## NaTaN₂ (P2/c), no spin
DFT (r2SCAN) results
formation energy: -1.12 eV per atom

## Sr₃Al₂O₆ (tristrontium aluminate) (P2₁/c)
r²SCAN+rVV10 results
bulk modulus: 76 GPa

## Y12Bi3NbO28 (C2/m), (201) surface
DFT (r2SCAN) results
surface energy: 1.02 J/m²

## SrGa₂Te₂Se₂ (Cccm)
r²SCAN+rVV10 results
formation energy: -1.02 eV per atom

## EuIrGa₃ (Pm3̄m)
DFT (r2SCAN) results
density: 10.17 g/cm³
energy above competing phases: 49 meV/atom
cohesive energy: 4.19 eV/atom
states at Fermi level: 0.48 per eV per atom

## alpha-BiB3O6 (C2), species: O2
DFT (r2SCAN) results
energy to give off O2: 5.32 eV per molecule
mass that the first step gives off as O2: 7.1 %

## Cd2ZnSe3 (Cc)
r²SCAN+rVV10 results
volume: 26.2 Å³ per atom

## Tl₂TeS₄ (P2₁/c)
r²SCAN+rVV10 results
magnetic moment: 0.00 μB per atom

## (010) Rb₂HgSe₂ surface (Ibam)
r²SCAN+rVV10 results
surface energy: 0.23 J/m²

## Sc₅AsS₄ (Immm)
r²SCAN+rVV10 results
elongation of the equilibrium shape: 1.01
flatness of the equilibrium shape: 1.002
mean surface energy of the equilibrium shape: 0.83 J/m²
formation energy of a 5 nm particle: -1.911 eV per atom
sphericity of the equilibrium shape: 0.81

## (100) GeAs₄S₈ surface (F4̄3m)
band alignment in G0W0 (on r²SCAN's bands) results
ionisation energy by G0W0: 6.07 eV
electron affinity by G0W0 at the most stable face: 4.59 eV

## MgTa₂O₆ (magnesium tantalate) (Pbcn)
DFT (r2SCAN) results
density: 7.84 g/cm³
energy above competing phases: -47 meV/atom
cohesive energy: 6.99 eV/atom

## (001) Ti₃Rh₂Cd₃ surface (P4/mmm), slab: large
RPBE results
adsorption energy of CO by RPBE: -0.097 eV

## (110) NaCl-type indium arsenide surface
r²SCAN+rVV10 results
work function: 4.55 eV
measured: InAs (F-43m): work function 4.9 eV (single crystal, (110) face, n-type)

## MgIn₂Ge₃Te₂ (C2)
DFT (r2SCAN) results
magnetic moment: 0.00 μB per atom

## Pd₄S (tetrapalladium sulfide) (P4̄2₁c), (112) surface
RPBE results
surface energy: 0.74 J/m²